First-principles data

We ran ωB97X-D3(BJ) on gaseous TiF4(OMe2)⁻ (doublet, anion of: (dimethyl ether)tetrafluorotitanium) and found that its shortest Ti-F distance (center to ligand) is 1.874 Å, its longest Ti-F distance (center to ligand) is 1.903 Å, its Ti-O distance is 2.466 Å, its smallest F-Ti-F angle is 98 degrees, its largest F-Ti-F angle is 133 degrees and its smallest F-Ti-O angle is 78 degrees.
When gaseous TiF4(SMe2) (name: (dimethyl sulfide)tetrafluorotitanium) is calculated with ωB97X-D3(BJ), the shortest Ti-F distance (center to ligand) is 1.760 Å, the longest Ti-F distance (center to ligand) is 1.770 Å, the Ti-S distance is 2.673 Å, the smallest F-Ti-F angle is 99 degrees, the largest F-Ti-F angle is 120 degrees and the smallest F-Ti-S angle is 80 degrees.